{"formula": "Ba4Se2BrCl", "sg": "P2/m", "xc": "r2SCAN+rVV10", "unscreened Drude plasma frequency ħω_p [eV]": 3.79, "minimum Drude plasma frequency over polarization directions [eV]": 3.68, "lowest bulk plasmon energy [eV]": 1.96, "spectral width of the transmission window above the plasmon [eV]": 1.90, "α_s (opaque sample) [%]": 50, "luminous transmittance T_lum for a 10 nm thin film [%]": 95}
{"formula": "rhombohedral Zn2IrSr", "sg": "R3m", "xc": "DFT (r2SCAN)", "unscreened Drude plasma frequency ħω_p [eV]": 4.15, "minimum Drude plasma frequency over polarization directions [eV]": 2.62, "lowest bulk plasmon energy [eV]": 11.46, "LSPR quality factor −ε′/ε″ (λ = 633 nm)": 0.53, "α_s (opaque sample) [%]": 42, "luminous transmittance T_lum for a 10 nm thin film [%]": 30}
{"formula": "trigonal Ga2Pd2LaBa", "sg": "P-3m1", "xc": "DFT (r2SCAN)", "unscreened Drude plasma frequency ħω_p [eV]": 4.21, "minimum Drude plasma frequency over polarization directions [eV]": 3.21, "lowest bulk plasmon energy [eV]": 11.51, "LSPR quality factor −ε′/ε″ (λ = 633 nm)": 0.97, "α_s (opaque sample) [%]": 37, "luminous transmittance T_lum for a 10 nm thin film [%]": 53}
{"formula": "orthorhombic In3RhMgBa", "sg": "Pmma", "xc": "DFT (r2SCAN)", "unscreened Drude plasma frequency ħω_p [eV]": 3.91, "minimum Drude plasma frequency over polarization directions [eV]": 3.22, "lowest bulk plasmon energy [eV]": 11.17, "LSPR quality factor −ε′/ε″ (λ = 633 nm)": 0.21, "α_s (opaque sample) [%]": 41, "luminous transmittance T_lum for a 10 nm thin film [%]": 27}